First-principles data

Within r²SCAN, SrGe (space group P2₁2₁2₁) (temperature: 300) is found to have a phonon thermal conductivity κ_ph in the direction where it is highest, from the Boltzmann equation with r2SCAN at room temperature of 2.01 W m-1 K-1, an isotropic average of the lattice thermal conductivity tensor at room temperature without isotopic disorder (phonon Boltzmann equation, r2SCAN meta-GGA) of 1.65 W m-1 K-1, a Γ_4ph/Γ_total of heat-carrying phonons at room temperature (r2SCAN, BTE) of 6.1 %, a MFP below which phonons contribute 50% of κ_lat at room temperature (r²SCAN, BTE) of 18.9 nm, a BTE-calculated LTC along the a axis at room temperature using r2SCAN of 1.14 W m-1 K-1 and a lattice contribution to the thermal conductivity along b at room temperature (Boltzmann transport, r2SCAN meta-GGA) of 2.01 W m-1 K-1. Nd₂Te₃O₁₂ (space group C2/c) was studied in r²SCAN, where its atomic volume equals 14.1 Å3/atom.